First-principles data

r2SCAN+rVV10 predicts that a film of hexagonal BeO (10-10) on rhombohedral LiRhO2 (0001) has an interface separation energy of 0.845 J/m^2, a d_min (film–substrate) of 1.89 Å and an interface dipole potential of 0.527 eV.

r2SCAN+rVV10 predicts that TaN-terminated Ta2N (−12−11) with a Re (0001) overlayer has a work of interfacial separation per unit area of 4.65 J/m^2, a work of adhesion W_ad (at most 2γ_metal) of 4.65 J/m^2, a Young contact angle θ_Y of 63.3 deg and a separation between the metal and substrate slabs of 2.23 Å.